Simulation summary

1. Ni(CH3N(CH3)CH2C(CH3)O)(dmap) adsorbed on Al-terminated Ni2Al3(10-11), dmap: 1-dimethylamino-2-propoxide: rev-vdW-DF2 (remark: a bond is so stretched that an adsorbate may be little more than its pieces) nearest surface Al distance from adsorbate Ni 2.33 Å, nearest surface Al distance from adsorbate O 1.83 Å, nearest surface Al distance from adsorbate N 2.27 Å, nearest surface Al distance from adsorbate C 2.09 Å, longest C-C bond length in the adsorbate 1.55 Å, d_max(C-O) within the adsorbate 1.49 Å